Computed values

DFT (PBEsol) predicts that CuInI4 (I-4) has a cell volume per atom of 37.5 Å³/atom. r2SCAN meta-GGA gives CaZr2Co2 (I4/mmm) a calculated bandgap of 0.00 eV. GAM predicts that cubic MoV<sub>4</sub>Zr (F-43m, No. 216) has a DOS within ~0.2 eV of E<sub>F</sub> of 1.774 states/eV per atom, an arithmetic mean of the Voigt and Reuss shear moduli of 32.01 GPa, an E<sub>Hill</sub> of 90.42 GPa, a c<sub>11</sub> of 197.7 GPa, a c<sub>12</sub> of 158.7 GPa and a c<sub>44</sub> of 44.63 GPa. DFT (PBEsol) predicts that tetragonal Sc<sub>3</sub>Cu<sub>3</sub>SiSe<sub>8</sub> (P-4, No. 81) has a calculated bandgap of 1.10 eV. HSE06 hybrid DFT gives hexagonal AlTaCd<sub>2</sub>B<sub>8</sub> (P6/mmm, No. 191) a DOS within ~0.4 eV of E<sub>F</sub> of 0.134 states/eV per atom. WC predicts that trigonal Sn<sub>2</sub>AuPd<sub>2</sub> (P-3m1, No. 164) (remark: without LO-TO splitting) has a highest-frequency Γ mode without LO–TO splitting of 179 cm-1. SevenNet-0 (machine-learned potential) predicts that rhombohedral Cd<sub>2</sub>YAsO<sub>6</sub> (R3, No. 146) has a wavenumber of the lowest-lying optical phonon at the Brillouin zone centre (negative if imaginary) of 70.65 cm-1. DFT (PBEsol) predicts that VRu2Zn (P4/mmm) (at 4 GPa) has a cell volume per atom of 12.9 Å³/atom. GLLB-SC gives hexagonal TlYSe<sub>2</sub> (P6<sub>3</sub>/mmc, No. 194) (+1% biaxial strain in the (0001) plane) a calculated min. direct gap of 3.261 eV. DFT (PBEsol) predicts that tetragonal AlBAs<sub>2</sub> (P-4m2, No. 115) (+1.6% uniaxial strain along [001]) has a ΔE vs. the undeformed cell of 2.172 meV per atom and a stress along the uniaxial loading direction (positive for tension) of 2.468 GPa. r2SCAN+rVV10 predicts that Ti2MoAl5 (Pmm2) has an E<sub>form</sub> of -0.37 eV/atom. HSE12+SOC gives tetragonal ZnBaGe (P4/nmm, No. 129) a DOS within ~0.4 eV of E<sub>F</sub> of 0.126 states/eV per atom. DFT-LDA predicts that rhombohedral GeBi<sub>2</sub>Se<sub>4</sub> (R-3m, No. 166) (at 1.5 GPa) (remark: doubtful: the gap is so narrow that the bands may be crossed or inverted) has a calculated bandgap of 0.03 eV. HSE06 hybrid DFT gives CsRbH2Br4 (I422) (remark: doubtful) an orientationally averaged effective hole mass (harmonic average) of 1.323 m_e. r2SCAN+D3(BJ) gives NaZrO3 (C2/m) a maximum zone-centre vibrational frequency of the computational cell of 954.7 cm-1. DD-RSH-CAM gives cubic CsRbS (F-43m, No. 216) a calculated min. direct gap of 4.699 eV. evGW0@r2SCAN predicts that tetragonal HgCs<sub>2</sub>Te<sub>2</sub> (I4/mmm, No. 139) has a calculated bandgap of 3.61 eV. HSE06 hybrid DFT predicts that cubic RhMnTiSi (F-43m, No. 216) has a c<sub>44</sub> of 149.3 GPa, a Hill-averaged Poisson ratio of 0.242, a speed of sound (longitudinal, polycrystalline) of 7.552 km/s, a polycrystalline shear wave velocity of 4.404 km/s and a Debye characteristic temperature from elastic data of 627.3 K. DFT (PBEsol) gives orthorhombic Bi<sub>3</sub>Ba<sub>2</sub> (Immm, No. 71) (+2% biaxial strain in the (001) plane, other dimensions held) a DOS within ~0.2 eV of E<sub>F</sub> of 0.485 states/eV per atom, a ΔE vs. the undeformed cell of 8.489 meV per atom and a mean in-plane normal stress in the tension-positive convention of 1.722 GPa. r2SCAN meta-GGA gives tetragonal Ru<sub>2</sub>MoTi<sub>3</sub> (P4/mmm, No. 123) a unit-cell parameter a of 3.079 Å, a unit-cell parameter c of 9.398 Å, a D<sub>calc</sub> of 8.235 g cm⁻³, a ⟨d<sub>NN</sub>⟩ of 2.672 Å and an average bond length from Ti to its 8 closest atoms of 2.682 Å. DFT (PBEsol) gives tetragonal Nb<sub>2</sub>MgSi<sub>2</sub> (P4/mbm, No. 127) an electrical resistivity at 300 K of 30.6 uOhm cm. DFT (PBEsol) predicts that Na3LiTe2 (P-4m2) has a static relative permittivity of 8.7. PET-OMat-S (machine-learned potential) gives tetragonal In<sub>2</sub>K<sub>3</sub>Br<sub>5</sub> (I4/mmm, No. 139) (+3.38% shear strain between [110] and [001]) (remark: without LO-TO splitting) a highest-frequency Γ mode without LO–TO splitting of 127 cm-1. r2SCAN meta-GGA predicts that orthorhombic AlGa<sub>3</sub>PAs<sub>3</sub> (Pmm2, No. 25) (+1.5% biaxial strain in the (001) plane, other dimensions held) has a calculated bandgap of 1.33 eV.